Task: estimate the r2SCAN result for Ca4 Ge1 Ir1 (No. 15).
Answer: net magnetic moment 0.06 μB/atom

Task: estimate the r2SCAN result for Hf2Nb2Al3 (P6/mmm).
Answer: permittivity at 633 nm (ε1) -3.1 and permittivity at 633 nm (ε2) 30